With DFT-PBEsol, we obtain for La3Zn2 (space group I4/mmm, tetragonal) (remark: without LO-TO splitting) a highest phonon wavenumber at q = 0 (without LO–TO splitting) of 124 cm-1.

Calculations on PbMnBr2I2 (space group C2/m, monoclinic) with MACE-MPA-0+D3(BJ) (machine-learned potential) (remark: without LO-TO splitting) yield a highest phonon wavenumber at q = 0 (without LO–TO splitting) of 158 cm-1.

Calculations on SrIrRhS6 (space group P312) with DFT-PBEsol (remark: without LO-TO splitting) yield a highest phonon wavenumber at q = 0 (without LO–TO splitting) of 356 cm-1.

Calculations on NbPt2Al (space group P4/mmm, tetragonal) with AM05 (remark: without LO-TO splitting) yield a highest phonon wavenumber at q = 0 (without LO–TO splitting) of 333 cm-1.